* Ag₃Au₂Ni₄ (C2/m): r2SCAN magnetic moment 0.23 Bohr magnetons per atom
* Ga₂In₅NSb₆ (R3m): r2SCAN E_f -0.07 eV per atom
* ZrScP₂ (R-3m): MS-B86bl near-Fermi-level density of states (DOS, window half-width ≈ 0.4 eV) 0.347 states/eV per atom
* molybdenum disulfide (R-3m): PET-MAD-S 1.6 (machine-learned potential) (remark: doubtful: it includes the strain energy of another functional's geometry) E_f -0.71 eV per atom; vs measured: MoS2 (molybdenite, C7, P63/mmc): formation enthalpy -276.1 kJ/mol (298.15 K)
* Co₅Mn₂Si (Pbam): MACE-MPA-0 (machine-learned potential) Hill shear modulus 91.11 GPa, modulus of elasticity (Hill average) 233.0 GPa, Poisson's ratio (Voigt–Reuss–Hill average) 0.278, polycrystalline longitudinal sound velocity 6.050 km s⁻¹, transverse sound velocity v_t of the polycrystalline aggregate 3.353 km s⁻¹, Debye temperature from elastic constants 498.8 K
* AlNiCoSi₂ (P2₁/m): r2SCAN near-Fermi-level density of states (DOS, window half-width ≈ 0.4 eV) 0.220 states/eV per atom, relative energy E_rel (reference: P2/c ordering) 2.930 meV/atom
* Hf5ZrSe8 (P1), +0.5% uniaxial strain along [001]: r2SCAN cell length a 7.262 angstrom, b lattice parameter 7.360 angstrom, length of lattice vector c 7.465 angstrom, density ρ 8.702 g/cm3, average nearest-neighbour interatomic distance 2.670 angstrom, shortest bond length from Se to its first coordination sphere 2.635 angstrom
* Ta₂GeSeTe (P3m1): BEEF-vdW atomic volume 23.4 Å³ per atom